Computed values

r2SCAN with HSE06 band edges run on tetragonal CuZn₂AlS₄ (I4̄2m), Cu-on-Zn antisite, at the defect's most favorable μ limit (remark: further charges may be stable) finished: E_form at the VBM (q = 0) = 0.18 eV, E_form at the VBM (q = -1) = 1.28 eV